Computed values

Sr2FeTaO6 in P4/mmm by WC → mean density of states in a window of roughly ±0.2 eV centred on E_F 0.262 states/eV per atom, spin polarisation of the electronic states near the Fermi level -46.55 %, largest atomic spin magnetic moment 3.217 μB
cubic Ir2MnSn in Fm-3m, on the lattice of MnIr2Ga by DFT (PBEsol) → mean density of states in a window of roughly ±0.2 eV centred on E_F 0.669 states/eV per atom, average Fermi velocity 2.952 10⁵ m/s, spin polarisation of the electronic states near the Fermi level -22.92 %, elastic stiffness c11 275.3 GPa, elastic stiffness c12 454.1 GPa, elastic stiffness c44 183.7 GPa
tetragonal indium monobismuthide in I4/m by DFT (PBEsol) → mean density of states in a window of roughly ±0.2 eV centred on E_F 0.522 states/eV per atom
rhombohedral Ag2F3 in R-3c, started as R-3c by SCAN → mean density of states in a window of roughly ±0.2 eV centred on E_F 0.422 states/eV per atom
rhombohedral CN4NbZr4 in R3m, +3.6% biaxial strain in the (0001) plane by r2SCAN meta-GGA (remark: doubtful: the k-mesh, or the interpolation on it, may be too coarse) → mean density of states in a window of roughly ±0.2 eV centred on E_F 0.341 states/eV per atom
hexagonal Mo3NiRh2 in P-6m2 by DFT (PBEsol) → mean density of states in a window of roughly ±0.2 eV centred on E_F 0.953 states/eV per atom, G_VRH 90.70 GPa, isotropic Young's modulus in the Voigt–Reuss–Hill (VRH) scheme 245.1 GPa, elastic stiffness c11 371.8 GPa, elastic stiffness c12 267.4 GPa, elastic stiffness c13 177.5 GPa
CrFe4Rh in F-43m, +2.25% biaxial strain in the (001) plane, other dimensions held by DFT-LDA (remark: doubtful) → mean density of states in a window of roughly ±0.2 eV centred on E_F 0.937 states/eV per atom, spin polarisation of the electronic states near the Fermi level 24.04 %, largest atomic spin magnetic moment 1.818 μB, magnetocrystalline anisotropy energy E_MCA (positive favors an easy axis) -0.018 meV/atom, MAE per unit volume (positive for easy-axis anisotropy) -0.257 MJ/m³, m_L (most magnetic element) 0.013 μB
YTaGa in P4/nmm by r2SCAN meta-GGA → mean density of states in a window of roughly ±0.2 eV centred on E_F 0.484 states/eV per atom
orthorhombic LaSn in Cmcm by HSE06 hybrid DFT → mean density of states in a window of roughly ±0.2 eV centred on E_F 0.584 states/eV per atom, average Fermi velocity 4.249 10⁵ m/s
rhombohedral Hg3SeSnTe3 in R3m by r2SCAN meta-GGA → mean density of states in a window of roughly ±0.2 eV centred on E_F 0.360 states/eV per atom
tetragonal Fe6SiSn in P4/mmm, no spin by r²SCAN-L → mean density of states in a window of roughly ±0.2 eV centred on E_F 2.003 states/eV per atom, total energy with respect to the ferromagnetically initialised solution 453.0 meV per Fe atom
tetragonal As3Ir4MnY2 in P-4m2 by DFT-LDA (remark: not the ground state) → mean density of states in a window of roughly ±0.2 eV centred on E_F 0.496 states/eV per atom, spin polarisation of the electronic states near the Fermi level 13.57 %, largest atomic spin magnetic moment 1.808 μB